Simulation summary

| Formula | System | Method | Remark | Result |
|---|---|---|---|---|
| the reactant complex of the gas-phase abstraction Co(Me-amd)2 + H → Co(CH3NC(CH2)NCH3)(Me-amd) + H2 | quintet; Me-amd: N,N'-dimethylacetamidinate | ωB97X-D3(BJ) | - | C–H distance (bond broken in the reaction) 1.10 Å; C-H Mayer bond order (bond broken by the reaction) 0.94; hydrogen–hydrogen distance for the bond formed by the reaction 5.03 Å; MBO(H–H) for the bond made in the reaction 0.00 |
| homogeneous gas reaction in which Pt(CH2CHCH2)2 oxidatively adds CH4 to afford PtH(CH2CHCH2)2(CH3) | - | ωB97X-D3(BJ) | a species has a lower, rearranged form | interatomic distance of the former C–H bond in the product 2.44 Å; Mayer bond order (MBO) of the cleaved C–H bond in the product 0.05; r_Pt–C (new bond, product geometry) 2.09 Å; MBO of the newly formed Pt–C bond in the product 0.88; r_Pt–H (new bond, product geometry) 1.57 Å; MBO of the newly formed Pt–H bond in the product 0.84 |
| the transition state of the gas-phase oxidative addition Rh(Me-amd)(CO) + CH4 → RhH(Me-amd)(CH3)(CO) | singlet path; Me-amd: N,N'-dimethylacetamidinate | ωB97X-D3(BJ) | - | breaking C–H bond length 1.66 Å; Mayer bond order of the breaking C–H bond 0.26; forming Rh–C bond length 2.09 Å; Mayer bond order of the forming Rh-C bond 0.80; forming Rh–H bond length 1.53 Å; Mayer bond order of the forming Rh-H bond 0.76 |
| gas-phase abstraction Sc(acac)3 + CH3 → Sc(CH3C(O)CHC(CH2)O)(acac)2 + CH4 | acac: acetylacetonate | ωB97X-D3(BJ) | - | C–H bond distance (reacting bond, first reactant) 1.10 Å; Mayer bond order of the reacting C-H bond in the first reactant 0.95; atomic charge of Sc in the first reactant from Hirshfeld population analysis 0.54 e; C Hirshfeld charge (reaction site, first reactant) -0.11 e |